LAK on r²SCAN geometries predicts that an In atom (neighbours O at 2.09, 2.11, 2.13, 2.18 and 2.23 Å; nearest metal Zn at 2.97 Å; 2.16 Å from the defect) at an O vacancy holding one H (charge 0; as H on metal; the missing O was bonded to 3 In; nearest metals In at 2.1 Å, In at 2.1 Å, In at 2.2 Å, Zn at 2.9 Å and Ga at 3.5 Å) in amorphous InGaZnO₄ quenched at 3 K/ps (remark: not checked against measurements; a learned potential made the glass; it may ionize in a larger cell; the isotropic part lacks core polarization; this form is never the stable one in HSE06) has a ¹¹⁵In Fermi contact hyperfine coupling of 840 MHz, a principal ¹¹⁵In hyperfine coupling constant of least magnitude of 804 MHz, a ¹¹⁵In hyperfine coupling tensor principal component (intermediate in magnitude) of 805 MHz and a principal ¹¹⁵In hyperfine coupling constant of greatest magnitude of 910 MHz.